DFT results

Task: estimate the DFT-PBEsol result for NbWCo$_{2}$BC in Pmc2$_{1}$.
Answer: K$_{0}$ 343 GPa

Task: estimate the r²SCAN+rVV10 result for K$_{16}$Cd$_{8}$OTe$_{15}$ in Pmn2$_{1}$.
Answer: K$_{0}$ 19 GPa